{"formula": "Ni4GeSi3", "sg": "Pm", "case": "at 8 GPa", "xc": "DFT-PBE", "mean atomic volume [A^3/atom]": 12.0}
{"formula": "iron(II,III) oxide (Fe3O4)", "sg": "Fd-3m", "xc": "AM05", "remark": "not the ground state", "magnetic moment [Bohr magnetons per atom]": 0.86, "experimental value": "saturation moment per atom = 0.586 μB (magnetite, 0 K)"}